Computed values

rutile-phase TiO₂ containing 2 Al in place of Ti and 1 vacant O site per 16 formula units (lowest arrangement found, (110) film strained 50% of the way to the lattice of SnO2, space group Cm) was studied in LDA (remark: not checked against measurements; the rutile cell can't hold a distortion that may lower it; for one orientation of the dopants), where its strain energy relative to the stress-free cell equals 107.4 meV per formula unit, its mean in-plane stress (positive if tensile) equals 13.6 GPa, its strain imposed on the film's plane through the basal lattice constant (positive if tensile) equals 2.08 % and its strain imposed on the film's plane through lattice constant c (positive if tensile) equals 4.80 %.

Within RPBE on r2SCAN+rVV10 geometries, one rhenium atom on free-standing monolayer 1H-MoS₂ with a vacancy of one molybdenum and all its six sulfur neighbours (remark: the same calculation in r2SCAN+rVV10 missed its lab check; includes a lasting relaxation of the sheet; the empty opening is metastable; a lower state that displaces an atom of the sheet isn't counted) is found to have an energy relative to an adatom on the pristine sheet (at its deepest site) of -6.31 eV.

Within ωB97M-V//ωB97X-D3(BJ), H loss from SnH(NH₂)⁺ to give Sn(NH₂)⁺ in the gas phase (remark: not checked against measurements) is found to have a dissociation energy at 0 K of 0.79 eV.

the gas-phase reaction Hf(NEt2)4 + H2S → Hf(NEt2)3(SH) + HNEt2 was studied in PBE0-D3(BJ) (remark: not checked against measurements; the barrier from the reactants' complex may be much higher), where its activation enthalpy at 298 K (one step, from separated reactants) equals -7.7 kJ/mol and its activation entropy at 298 K and 1 bar (one step, from separated reactants) equals -177 J/(mol K).

wurtzite Al₀.₇₅Sc₀.₂₅N containing 8.33 at.% boron relative to total cations ((0001) film at +2% biaxial strain, one quasi-random Al32Sc12B4N48 cell, uniform polarization reversal through the layered hexagonal structure) was studied in LDA (remark: not checked against measurements), where its switching barrier equals 102.1 meV per formula unit and its energy of the reversed state relative to the start, with the dopants left in place equals 3.6 meV per formula unit.

Within r²SCAN, Cu migration by the interstitial mechanism in diamond cubic Si in Fd-3m (path: the lowest for long-range travel, charge +1) (remark: this method missed its lab check) is found to have an isotropic principal value of the saddle's elastic dipole less the ground state's orientation average (positive if it expands the crystal) of 2.3 eV.

polar orthorhombic (Pca21) Hf0.5Zr0.5O2 with Sb on 18.8% of the cation sites and compensating vacancies on 4.69% of the O sites (stress-free, one quasi-random Hf13Zr13Sb6O61 cell) was studied in r2SCAN+rVV10 (remark: not checked against measurements; uncertain, as one strain is very soft), where its Hill bulk modulus equals 166 GPa and its Hill shear modulus equals 84 GPa.

Within r2SCAN+rVV10, perovskite SrTiO3 with 5 Zr for Ti in 8 formula units (one quasi-random cell, stress-free, space group P1, pseudocubic axes a ≤ b ≤ c) (remark: not checked against measurements; the cell is polar, so this may be a frozen ferroelectric's response; omits the quantum motion that keeps real SrTiO3 non-polar; includes local shifts around the defects) is found to have an ionic polarization from formal charges of 8.6 μC/cm².